Simulation summary

SrZrO$_{3}$ perovskite (2 N_O + 1 O vacancy per 8 f.u.) (most stable configuration found, fully relaxed cell, P1 symmetry) was studied in r2SCAN+rVV10 (remark: not checked against measurements), where its effective coordination number (ECN) of zirconium equals 5.7, its max. Zr displacement from ideal site equals 0.16 angstrom, its max. O displacement from ideal site equals 0.58 angstrom and its max. N displacement from ideal site equals 0.47 angstrom.
The reaction La-O + NH3 → La-NH2 + H-O of one molecule with one La-O bond in amorphous La2O3 (at one 2.46 Å bond picked as typical, with the attacked La bonded to 7 O, and the leaving O to 4 La at angles of 104°, 106° and 135° to the bond) was studied in PBE0-D3(BJ) on r2SCAN+rVV10 geometries (remark: a learned potential made the glass; the attacked bond doesn't fully break), where its calculated band gap E$_{g}$ at Γ for the transition structure equals 5.73 eV and its calculated Γ–Γ gap of the periodic cell in the product configuration equals 5.75 eV.
An O atom (bonded to 1 In and 3 Zn; 3.16 Å from the defect) at interstitial H (charge -1; as a hydroxyl; nearest metals Zn at 2.4 Å, Zn at 2.5 Å, Zn at 2.7 Å, Zn at 2.8 Å and Zn at 2.8 Å) in non-crystalline In-Zn oxide of metal composition In:Zn = 1:5 was studied in DFT (r2SCAN) (remark: such values missed their lab check; a learned potential made the glass; it may ionize in a larger cell; metals trap two of the electrons, and in HSE06 such forms are almost never as stable as charge +1), where its ¹⁷O quadrupole coupling constant (C_Q) equals 1.52 MHz and its electric-field-gradient (EFG) asymmetry η equals 0.66.
Within HSE06 on r2SCAN+rVV10 geometries, an isolated slab with 6 metal-atom layers built from bulk ferroelectric Pca21 ZrO$_{2}$ in the (001) orientation (polar axis ∥ c, NH$_{3}$ coverage of 2 per 27 Å² cell on each face, face signs from as-cut P) (remark: not checked against measurements; the lowest empty level may be a vacuum state; the film left that phase as it relaxed, and what it became depends on the search; sensitive to the arrangement of H; the k-mesh can miss a band edge) is found to have an E$_{ea}$ (negatively polarised face) of 0.58 eV and a calculated band gap E$_{g}$ (counting any surface states) of 4.45 eV.
A substitutional copper impurity at the gallium site (CuGa) in gallium arsenide (total magnetic moment 2 μB for q = 0 and 1 μB for q = -1) was studied in hybrid DFT (HSE06) (remark: such values missed their lab check), where its full width at half maximum of the emission band at 0 K for electron capture at charge 0 equals 0.09 eV and its full width at half maximum of the emission band at 0 K for hole capture at charge -1 equals 0.08 eV.
Pd on Al's site in ScAl [Pm-3m] (rich limits set by the pure elements or spontaneous vacancies, ignoring other compounds) was studied in PBEsol on r2SCAN geometries (remark: not checked against measurements), where its dissolution energy of Pd from bulk Pd (Sc-rich) equals -1.51 eV and its dissolution energy of Pd from bulk Pd (Al-rich) equals -0.58 eV.
Within HSE06 on r2SCAN+rVV10 geometries, beryllium and zirconium co-doped AlN, rocksalt phase, at 4.17% and 4.17% of the cation sites, respectively (0 GPa, Al$_{44}$Be$_{2}$Zr$_{2}$N$_{48}$ quasirandom supercell, single configuration) (remark: not checked against measurements) is found to have a ΔE$_{VBM}$ with respect to the wurtzite phase (aligned at anion sites) of 0.79 eV and a shift of the conduction band minimum from its wurtzite-phase value, referenced to the anions of -0.27 eV.
Within dielectric-dependent range-separated hybrid r2SCAN, Pt on P's site in free-standing monolayer phosphorene (remark: the same atoms are lower as another defect; such values missed their lab check) is found to have a (0/+1) CTL above the VBM of 0.23 eV, a (0/+1) CTL below the CBM of 1.92 eV, an absolute (+1/0) transition level (vacuum level = 0) of -5.53 eV, a (-1/0) CTL above the VBM of 1.19 eV, a (-1/0) CTL below the CBM of 0.96 eV and an absolute (0/-1) transition level (vacuum level = 0) of -4.57 eV.
outward diffusion of P at the Ni-terminated δ-Ni2Si(100) surface (axes b < a < c, 1.9 P atoms/nm², from its most stable site up to 2.15 Å deep to that on the surface) was studied in RPBE on rescaled rev-vdW-DF2 geometries (remark: not checked against measurements; a host atom moved far off its site; the highest saddle may be that of a move along the surface; the saddle leads to a state with a displaced host atom; not the effective barrier, as the route passes a lower minimum that would trap the atom), where its energy of the saddle point relative to the starting site, without zero-point energy equals 0.35 eV.
The magnesium–vacancy pair (MgC–VC) in carbon [No. 227] (charge -1, spin 3/2, about C2h symmetry, nucleus: C with 3 C at 1.49 to 1.51 Å and 1 Mg at 2.09 Å, with the most spin, mean of 4 alike) was studied in r2SCAN on HSE06 geometries (remark: the ground state is unsure), where its local spin population from Voronoi analysis equals 0.408 electrons.
gaseous MoCl2I2 was studied in ωB97M-V//ωB97X-D3(BJ) (remark: the singlet is spin-contaminated, so the true gap may be twice this), where its singlet energy relative to the triplet equals 33.6 kJ/mol.
Within HSE06 on r2SCAN geometries, a Ga atom (bonded to 4 O at 1.79 to 1.92 Å) in non-crystalline In-Ga oxide of metal composition In:Ga = 2:1 (pristine structure from quench run 5) (remark: such values missed their lab check; a learned potential made the glass) is found to have a C_Q (e²qQ/h) of ⁷¹Ga of -15.7 MHz.
A substitutional gallium impurity at the silicon site neighboring a substitutional vanadium impurity at the silicon site in 4H-silicon carbide (4H polytype, charge 0, on the Si site with 4 C at 1.89 to 1.90 Å and the Si site with 4 C at 1.88 to 1.89 Å, atom: V with 4 C at 1.87 to 1.94 Å, part of the defect) was studied in PBEsol ΔSCF on r2SCAN geometries (remark: such values missed their lab check, which had only other elements; less sure, as charge may have moved towards the hole), where its V 2p CLS vs. substitutional vanadium (V) on the Si site in charge state +1 equals -0.51 eV.
Within DD-PBE0 on HSE06 geometries, a substitutional cadmium impurity at the gallium site neighboring a hydrogen interstitial (Cd$_{Ga}$–H$_{i}$) in gallium phosphide (charge -1, spin 1/2, about C3v symmetry, nucleus: P with 3 Ga at 2.32 to 2.33 Å and 1 Cd at 2.50 Å, 5.6 Å from the atom with the most spin, mean of 3 alike) (remark: this charge is never the stable one; the isotropic part lacks core polarization) is found to have an A$_{iso}$(³¹P) of 46.9 MHz and a ³¹P dipolar HFC A$_{dip}$ (A∥ = A$_{iso}$ + 2A_dip) of 4.51 MHz.
Within LAK on r2SCAN geometries, an O atom (bonded to 4 Zn; 3.41 Å from the defect) at an O vacancy (charge 0; the missing O was bonded to 2 In and 2 Zn; nearest metals Zn at 1.7 Å, In at 2.1 Å, In at 2.1 Å, Zn at 2.7 Å and Zn at 3.3 Å) in non-crystalline In-Zn oxide of metal composition In:Zn = 1:2 (remark: such values missed their lab check; a learned potential made the glass; it may ionize in a larger cell; the sign means little, as η is near 1) is found to have a ¹⁷O quadrupole coupling constant (C_Q) of -3.04 MHz.
Zn on Si's site next to interstitial Co in diamond cubic Si [Fd-3m] (charge -1, spin 1, about C3v symmetry) was studied in hybrid DFT (HSE06), where its total cobalt spin population equals 1.79 electrons, its total silicon spin population equals 0.17 electrons and its total zinc spin population equals 0.04 electrons.
Within G0W0@ωB97X-D3(BJ)//ωB97X-D3(BJ), gaseous Ni(allyl)(hfac) (name: (allyl)(hexafluoroacetylacetonato)nickel) (remark: not checked against measurements) is found to have an ionization energy of occupied level 37, counted from the highest, degenerate levels grouped of 38.2 eV and an ionization energy of occupied level 38, counted from the highest, degenerate levels grouped of 41.0 eV.
Within G0W0@ωB97X-D3(BJ)//ωB97X-D3(BJ), gaseous WCl5(NHMe2) (name: pentachloro(dimethylamine)tungsten) (remark: not checked against measurements) is found to have an ionization energy of occupied level 25, counted from the highest, degenerate levels grouped of 24.7 eV, an ionization energy of occupied level 26, counted from the highest, degenerate levels grouped of 25.4 eV and an ionization energy of occupied level 27, counted from the highest, degenerate levels grouped of 30.0 eV.
A substitutional carbon impurity at the nitrogen site neighboring a missing boron atom (CN–VB) in cubic boron nitride (charge -1, spin 1/2, about Cs symmetry, nucleus: B with 4 N at 1.50 to 1.58 Å, 1.5 Å from the atom with the most spin, mean of 2 alike) was studied in hybrid DFT (HSE06) (remark: in a test radical the isotropic part was over 25% off the all-electron value), where its A(¹¹B) principal value (smallest in magnitude) equals -10.2 MHz, its principal ¹¹B hyperfine coupling constant with the second-largest absolute value equals -15.3 MHz, its boron-11 HFC principal value (largest in magnitude) equals -16.4 MHz and its core-polarization contribution to the ¹¹B isotropic hyperfine coupling constant equals 1.52 MHz.
pyridine adsorbed on bare WC(0001), ending in W (intact molecule, surface coverage 1.14 nm^-2) was studied in r2SCAN+rVV10, where its shortest C-W bond length between adsorbate and surface equals 2.22 angstrom, its shortest N-W bond length between adsorbate and surface equals 2.05 angstrom, its largest change in C-N bond length on adsorption equals 0.059 angstrom, its largest Δr(C–C) upon adsorption equals 0.054 angstrom and its largest change in C-H bond length on adsorption equals 0.011 angstrom.
The etch step (*NH)(*O)2SiF + HCl(g) → (*NH)(*O)SiClF + *OH (HCl breaking the Si-O back bond; NH in place of one of the site's O neighbours) on α-cristobalite SiO$_{2}$(101) at a single-silanol coverage of 4.9 groups/nm² (cell area 1.63 nm²) was studied in r2SCAN+rVV10 (remark: so low a frequency is only rough), where its lower bound on the imaginary frequency of the transition state equals 103 cm⁻¹.
Within harmonic transition-state theory on rev-vdW-DF2, the reaction Ni(EtCp)2* + H* → Ni(EtCp)* + EtCpH* on Al-terminated Ni2Al3(10-11) (EtCpH: 1-ethylcyclopentadiene) (remark: this method missed its lab check on barriers; the path may rise further; only an estimate, as no saddle converged) is found to have a 200 °C forward rate constant per site at unit coverages, log10(k/s⁻¹) of 2.0, a 300 °C forward rate constant per site at unit coverages, log10(k/s⁻¹) of 3.9, a 400 °C forward rate constant per site at unit coverages, log10(k/s⁻¹) of 5.2 and a log₁₀(k_−1/s⁻¹), reverse step, per site with θ = 1 for each reacting adsorbate, T = 300 °C of -20.7.
An ordered monolayer of the thiol C10H5F17S (R-SH → RS* + ½ H2, R = 1H,1H,2H,2H-perfluorodecyl) on bare Ti(0001) (3.37 molecules per nm², 1 per cell) was studied in BEEF-vdW on rev-vdW-DF2 geometries (remark: not checked against measurements; r2SCAN+rVV10's magnetism here may be an artefact; without spin, though the layer may be magnetic), where its ΔE$_{rxn}$ per molecule (vs uncoated surface + gas, negative if favourable) equals -3.13 eV.
monolayer GaSe-type InS on a polar α-In$_{2}$Se$_{3}$-type Ga$_{2}$Se$_{3}$ monolayer (1×1 on 1×1 supercells, polar layer strained to fit, its dipole pointing away from the GaSe-type InS on its sixfold side) was studied in rev-vdW-DF2 (remark: not checked against measurements; sensitive to the choice of valence shells), where its interlayer cohesive energy equals 16.90 meV/Å² and its interlayer distance between facing atomic planes equals 2.940 angstrom.